- Y5Si3 (P63/mcm), Pt substituting for Si, 1 in 12: r²SCAN+SOC mean density of states in a window of roughly ±0.4 eV centred on E_F 0.618 states/eV per atom
- ZnSnF6 (R-3), In substituting for Sn, 1 in 4: optB88-vdW net spin magnetization integrated over the cell 0.993 μ_B, largest atomic spin magnetic moment 0.109 μ_B
- double perovskite IrLaBa2O6 (R-3), F on the O site (FO), 1 in 18: r2SCAN meta-GGA mean density of states in a window of roughly ±0.4 eV centred on E_F 0.291 states/eV per atom, spin polarization near E_F -85.80 %, net spin magnetization integrated over the cell 5 μ_B, largest atomic spin magnetic moment 0.942 μ_B
- trigonal Cr2Mo2CN3 (P3m1), vanadium on the Cr site (site 1 of 2), 25% V: DFT (PBEsol) mean density of states in a window of roughly ±0.4 eV centred on E_F 0.453 states/eV per atom